First-principles data

Q: What does ωB97X-D3(BJ) give for the gas-phase protolysis SiH(CH3)3 + CH3CH2OH → SiH(CH3)2(OCH2CH3) + CH4?
A: The distance between the newly bonded Si and O atoms in the first product is 1.65 Å, the Mayer bond order of the first product's new silicon–oxygen bond is 1.12, the Hirshfeld charge of Si in the first product is 0.41 e, the new H–C bond length in the second product is 1.10 Å and the Mayer bond order (MBO) of the newly formed H–C bond in the second product is 1.00.